Calculated properties

Calculations on Al4RuNiCo2 (Pmm2) with r2SCAN yield an enthalpy of formation of -0.64 eV atom⁻¹.
With r2SCAN, we obtain for GaAl4Sb2As3 (I-4m2) an enthalpy of formation of -0.44 eV atom⁻¹.
With SevenNet-0 (machine-learned potential), we obtain for Cd3Hf9CN2 (P-3m1) an enthalpy of formation of -0.70 eV atom⁻¹.
With HSE06, we obtain for AgPt7 (Fm-3m) an enthalpy of formation of -0.03 eV atom⁻¹.
Calculations on AlGaIn2Se4 (I-4) with PBEsol yield an enthalpy of formation of -0.48 eV atom⁻¹.
Calculations on CoNbSi (F-43m) with LDA yield an enthalpy of formation of -0.75 eV atom⁻¹.
Calculations on SrCd2YTe4 (Imma) (Imma order with 46% unlike pairs) with HSE06 (remark: doubtful: it includes the strain energy of another functional's geometry) yield an enthalpy of formation of -1.04 eV atom⁻¹.
Calculations on PbBa2GeO6 (P4/mmm) with PBEsol yield an enthalpy of formation of -1.97 eV atom⁻¹.
With HSE06, we obtain for ThBi (P63/mmc) an enthalpy of formation of -0.72 eV atom⁻¹.
Calculations on C27H20OSe2 (P-1) with rVV10 yield an enthalpy of formation of -0.06 eV atom⁻¹.
With PBEsol, we obtain for Sn4Ga3AlO14 (P1) an enthalpy of formation of -1.85 eV atom⁻¹.
Calculations on Ga6InAs3Sb4 (R3m) with HSE06 (remark: doubtful: it includes the strain energy of another functional's geometry) yield an enthalpy of formation of -0.28 eV atom⁻¹.
Calculations on HgPb5SSe5 (R3) with HSE06 yield an enthalpy of formation of -0.45 eV atom⁻¹.
Calculations on La4GaSnGe4 (P4/m) with r2SCAN yield an enthalpy of formation of -0.85 eV atom⁻¹.
Calculations on Co4TaTi3Si4 (Pmm2) with r2SCAN (remark: doubtful: it includes the strain energy of another functional's geometry) yield an enthalpy of formation of -0.37 eV atom⁻¹.
Calculations on PtCuMnMg (F-43m) with r2SCAN+rVV10 (remark: not the ground state) yield an enthalpy of formation of -0.44 eV atom⁻¹.
Calculations on Ni3CoNb4Ge4 (I-42m) with PBEsol yield an enthalpy of formation of -0.50 eV atom⁻¹.
With SG4, we obtain for SnIn5Ru6 (Cmmm) an enthalpy of formation of 0.01 eV atom⁻¹.
Calculations on Pb2Ti3Zr3 (P-6m2) with LDA (remark: doubtful: it includes the strain energy of another functional's geometry) yield an enthalpy of formation of -0.12 eV atom⁻¹.
With mBEEF, we obtain for HgSbTe2 (Amm2) an enthalpy of formation of -0.03 eV atom⁻¹.
Calculations on NiNb2 (Fmmm) with PBEsol yield an enthalpy of formation of -0.12 eV atom⁻¹.
With RPA@r2SCAN, we obtain for HfTaZr (I4mm) (remark: doubtful: it includes the strain energy of another functional's geometry) an enthalpy of formation of 0.18 eV atom⁻¹.
With PBEsol, we obtain for InPt3Mg4 (P4/mmm) an enthalpy of formation of -0.64 eV atom⁻¹.
As measured, PbO (litharge, P4/nmm) has a formation enthalpy of -219 kJ/mol, or -1.13 eV/atom (298 K). Calculations on lead monoxide (PbO) (F-43m) with optB88-vdW yield an enthalpy of formation of -1.08 eV atom⁻¹.
With r2SCAN-L, we obtain for AlFe2Si (P4/mmm) an enthalpy of formation of -0.36 eV atom⁻¹.
Calculations on Ba2AgAl (R3m) with r2SCAN+rVV10 (remark: doubtful: it includes the strain energy of another functional's geometry) yield an enthalpy of formation of -0.19 eV atom⁻¹.
Calculations on SnSiP2 (I-42d) with optB88-vdW yield an enthalpy of formation of 0.01 eV atom⁻¹.
With r2SCAN+rVV10, we obtain for SbBPAs (R3m) an enthalpy of formation of 0.00 eV atom⁻¹.
Calculations on VZnPO6 (Cm) with HSE06 yield an enthalpy of formation of -2.11 eV atom⁻¹.
In experiments on TiSe (phase not stated), the formation enthalpy is -222 kJ/mol (298.15 K, provisional value, uncertainty 42 kJ/mol, phase homogeneity range uncertain, calorimetry). Calculations on TiSe (P63/mmc) with RPA@PBEsol (remark: doubtful: it includes the strain energy of another functional's geometry) yield an enthalpy of formation of -1.22 eV atom⁻¹.
Calculations on Ti2TaMoCu2 (P4mm) with BLYP yield an enthalpy of formation of -0.16 eV atom⁻¹.
With HSE06, we obtain for C14H18Br2At2N2 (P-1) (remark: doubtful: it includes the strain energy of another functional's geometry) an enthalpy of formation of -0.18 eV atom⁻¹.